Computed values

orthorhombic LaCoGe2(131) surface (Cmcm, no. 63)
functional: RPBE
remark: on (131), O next to La, H to Co and La
activation barrier E_a for dissociating gaseous H2O on the surface, calculated with the RPBE functional: 0.03 eV
RPBE energy barrier for H2O dissociation from the molecularly adsorbed state: 0.53 eV
H2O dissociation TS energy (RPBE): 0.026 eV
E_ads(dissociated H2O, adjacent fragments, RPBE): -0.73 eV

Sm2Cd3Sn3 (Pmmm), (112) surface
functional: RPBE
remark: on (112), O next to Sm, H to Sm and Sn
activation barrier E_a for dissociating gaseous H2O on the surface, calculated with the RPBE functional: 0.14 eV
RPBE energy barrier for H2O dissociation from the molecularly adsorbed state: 0.70 eV
H2O dissociation TS energy (RPBE): 0.144 eV
E_ads(dissociated H2O, adjacent fragments, RPBE): -0.59 eV

cubic W3Mo(110) surface (Fm-3m, no. 225)
functional: RPBE
remark: on (110), O next to W, H to Mo and W
activation barrier E_a for dissociating gaseous H2O on the surface, calculated with the RPBE functional: 0.18 eV
RPBE energy barrier for H2O dissociation from the molecularly adsorbed state: 0.53 eV
H2O dissociation TS energy (RPBE): 0.18 eV
E_ads(dissociated H2O, adjacent fragments, RPBE): -1.31 eV

orthorhombic La3Ga4(001) surface (Immm, no. 71)
functional: RPBE
remark: on (001), with the saddle 0.27 eV below the gas
activation barrier E_a for dissociating gaseous H2O on the surface, calculated with the RPBE functional: 0.00 eV

chalcopyrite CuInSe2(110) surface
functional: RPBE
remark: on (110), O next to In, H to Se
activation barrier E_a for dissociating gaseous H2O on the surface, calculated with the RPBE functional: 0.59 eV
RPBE energy barrier for H2O dissociation from the molecularly adsorbed state: 1.04 eV
H2O dissociation TS energy (RPBE): 0.59 eV
E_ads(dissociated H2O, adjacent fragments, RPBE): 0.33 eV

cubic LiNiRuSi(110) surface (F-43m, no. 216)
functional: RPBE
remark: on (110), with the saddle 0.06 eV below the gas
activation barrier E_a for dissociating gaseous H2O on the surface, calculated with the RPBE functional: 0.00 eV

Mo2SbS2 (P21/m), (10-1) surface
functional: RPBE
remark: on (10−1), nearest to Mo and Sb
activation barrier E_a for dissociating gaseous H2O on the surface, calculated with the RPBE functional: 1.21 eV
RPBE energy barrier for H2O dissociation from the molecularly adsorbed state: 1.49 eV
H2O dissociation TS energy (RPBE): 1.21 eV
E_ads(dissociated H2O, adjacent fragments, RPBE): 0.66 eV

hexagonal NiSn(10-10) surface (P63/mmc, no. 194)
functional: RPBE
remark: on (10−10), nearest to Ni and Sn
activation barrier E_a for dissociating gaseous H2O on the surface, calculated with the RPBE functional: 0.88 eV
H2O dissociation TS energy (RPBE): 0.88 eV
E_ads(dissociated H2O, adjacent fragments, RPBE): -0.24 eV